First-principles data

r2SCAN+SOC run on Ti (C2/m, monoclinic) finished: DOS within ~0.4 eV of E_F = 1.262 states/eV per atom
HSE06 run on Y2Cu3InGa4 (C222, orthorhombic) finished: DOS within ~0.4 eV of E_F = 0.303 states/eV per atom
TM run on Mg7Ga4 (P-6m2), Sn substituting for Ga (11-fold site), 1 in 12 finished: DOS within ~0.4 eV of E_F = 0.320 states/eV per atom
HSEsol run on MgYAu2 (P6_3/mmc, hexagonal), In_Mg, on 1 of 8 sublattice sites finished: DOS within ~0.4 eV of E_F = 0.427 states/eV per atom
HSE06 run on YZnNiGe2 (I-4m2, tetragonal) finished: DOS within ~0.4 eV of E_F = 0.187 states/eV per atom
rMS-RPBEl run on fluorite-type NiSi2, W_Ni, on 1 of 16 sublattice sites (remark: doubtful) finished: DOS within ~0.4 eV of E_F = 0.296 states/eV per atom
GAM run on B2 TiRu (Pm-3m), In substituting for Ti, 1 in 16 finished: DOS within ~0.4 eV of E_F = 0.287 states/eV per atom
SOGGA run on Sr3Au2 (R-3, rhombohedral), In_Au, on 1 of 12 sublattice sites finished: DOS within ~0.4 eV of E_F = 0.719 states/eV per atom